Computed values

r²SCAN predicts that an O atom (neighbours Ga at 1.92 Å (which has 4 O), In at 2.19 Å (5 O), In at 2.23 Å (5 O), Zn at 2.23 Å (4 O); 3.85 Å from the defect) at an O vacancy (charge 0; the missing O was bonded to 2 Ga and 1 Zn; nearest metals Ga at 2.1 Å, Ga at 2.4 Å, Zn at 2.6 Å, In at 3.6 Å and In at 3.6 Å) in amorphous InGaZnO4 with a low mass density of 4.75 g cm⁻³ (remark: not checked against measurements; a learned potential made the glass; with the core hole its sign may differ) has an initial-state chemical shift of the O 1s binding energy from its mean in the defect-free film of 0.03 eV and an initial-state O 1s core-level binding energy shift relative to the same atom in the defect-free structure of 0.47 eV.